Within r2SCAN, the 119Sn Mössbauer spectrum of Ba3Sn4Ge2 (C2/m) is found to have an average isomer shift relative to CaSnO3 or SnO2 of 2.14 mm/s.